DFT results

When triclinic CsVOBrCl3 (space group P1) (biaxially strained by +2% in the (100) plane, cell otherwise fixed) is calculated with r²SCAN, the energy relative to the unstrained cell is 1.543 meV/atom and the mean in-plane stress, positive in tension is 0.394 GPa.
When tetragonal germanium(IV) sulfide (space group I-42d) ([110] axis strained by +2.4%, remaining dimensions unchanged) is calculated with GGA-PBEsol, the energy relative to the unstrained cell is 1.226 meV/atom and the uniaxial stress, positive in tension is 0.692 GPa.
When monoclinic iridium pernitride (space group P2_1/c) (uniaxially strained by +0.75% along [100]) is calculated with GAM, the energy relative to the unstrained cell is 0.834 meV/atom and the uniaxial stress, positive in tension is 4.173 GPa.
When Co4ZrTaSi4 (space group Cmmm) (+1.6% biaxial strain in the (001) plane, other dimensions held) is calculated with PET-MAD-S 1.6 (machine-learned potential), the energy relative to the unstrained cell is 9.704 meV/atom and the mean in-plane stress, positive in tension is 7.240 GPa.
We ran r²SCAN on rock-salt calcia (space group Fm-3m) (uniaxially strained by +3% along [110]) and found that its energy relative to the unstrained cell is 7.046 meV/atom and its uniaxial stress, positive in tension is 5.539 GPa.
When trigonal NaLiBe2Sb2 (space group P-3m1) ([11-20] axis strained by +3.6%, remaining dimensions unchanged) is calculated with AM05, the energy relative to the unstrained cell is 8.175 meV/atom and the uniaxial stress, positive in tension is 3.692 GPa.
We ran PET-OMat-S+D3(BJ) (machine-learned potential) on monoclinic Li2TeIBr5 (space group Cm) (uniaxially strained by +2% along [100]) and found that its energy relative to the unstrained cell is 1.341 meV/atom and its uniaxial stress, positive in tension is 0.743 GPa.
We ran SOGGA11 on RbMgH2F (space group P4/mmm) (+2.25% uniaxial strain along [110]) and found that its energy relative to the unstrained cell is 0.945 meV/atom and its uniaxial stress, positive in tension is 1.172 GPa.
We ran DFT-LDA on GeSb2S2Te2 (space group R3m) (+3.6% shear strain between [11-20] and [0001]) and found that its energy relative to the unstrained cell is 3.865 meV/atom and its shear stress is 1.317 GPa.
When SC16 GaAs (space group Pa-3) (+2% uniaxial strain along [001]) is calculated with HSE, the energy relative to the unstrained cell is 3.036 meV/atom and the uniaxial stress, positive in tension is 2.319 GPa.
When Sn3S2Se4 (space group P3m1) (-1% uniaxial strain along [0001]) is calculated with rVV10, the energy relative to the unstrained cell is 0.226 meV/atom and the uniaxial stress, positive in tension is -0.283 GPa.
We ran PET-OMat-S (machine-learned potential) on orthorhombic WRh (space group Pmma) ((010) plane strained biaxially by +1.2%) and found that its energy relative to the unstrained cell is 6.778 meV/atom and its mean in-plane stress, positive in tension is 6.083 GPa.
We ran CHGNet 0.3.0 (machine-learned potential) on ScMnAsO (space group P4/nmm) (+1% biaxial strain in the (001) plane, other dimensions held) and found that its energy relative to the unstrained cell is 1.722 meV/atom and its mean in-plane stress, positive in tension is 1.598 GPa.
When GeO2 (space group Pna21) (+1% uniaxial strain along [100], other dimensions held) is calculated with GGA-PBEsol, the energy relative to the unstrained cell is 0.203 meV/atom and the uniaxial stress, positive in tension is 0.422 GPa.
When wurtzite indium(III) phosphide (uniaxially strained by +1% along [1-100]) is calculated with Vashishta (force field), the energy relative to the unstrained cell is 0.651 meV/atom and the uniaxial stress, positive in tension is 0.806 GPa.
We ran r²SCAN on Cu2CdSiSeTe3 (space group Cm) (-1% uniaxial strain along [100]) and found that its energy relative to the unstrained cell is 0.553 meV/atom and its uniaxial stress, positive in tension is -0.666 GPa.
We ran r²SCAN on rhombohedral AuIrS2 (space group R-3m) (uniaxially strained by +2% along [0001]) and found that its energy relative to the unstrained cell is 6.080 meV/atom and its uniaxial stress, positive in tension is 5.024 GPa.
When monoclinic Ag2CdSnSTe3 (space group Cm) (uniaxially strained by -3% along [010]) is calculated with vdW-DF2, the energy relative to the unstrained cell is 3.264 meV/atom and the uniaxial stress, positive in tension is -0.961 GPa.
We ran r2SCAN+D3(BJ)-ATM on orthorhombic Ge2SiC (space group Pmm2) ((001) plane strained biaxially by +3%) (remark: doubtful: the k-mesh, or the interpolation on it, may be too coarse) and found that its energy relative to the unstrained cell is 17.89 meV/atom and its mean in-plane stress, positive in tension is 5.377 GPa.
When wurtzite aluminum antimonide ((0001) plane strained biaxially by -2.25%) is calculated with GGA-PBEsol, the energy relative to the unstrained cell is 11.55 meV/atom and the mean in-plane stress, positive in tension is -2.858 GPa.
When orthorhombic KTlSeS (space group Ima2) (uniaxially strained by +1.5% along [010]) is calculated with r²SCAN, the energy relative to the unstrained cell is 0.671 meV/atom and the uniaxial stress, positive in tension is 0.503 GPa.
When MnAu5 (space group P-62m) (+6.75% shear strain between [0001] and [1-100]) is calculated with PET-OMat-S (machine-learned potential), the energy relative to the unstrained cell is 5.812 meV/atom and the shear stress is 1.552 GPa.
We ran SevenNet-0 (machine-learned potential) on orthorhombic Ba2SrO3 (space group Immm) (uniaxially strained by +3% along [010]) and found that its energy relative to the unstrained cell is 4.380 meV/atom and its uniaxial stress, positive in tension is 2.172 GPa.
When Cu2CdTiS4 (space group I-42m) (-1% uniaxial strain along [100]) is calculated with PET-OMat-S (machine-learned potential), the energy relative to the unstrained cell is 0.208 meV/atom and the uniaxial stress, positive in tension is -0.335 GPa.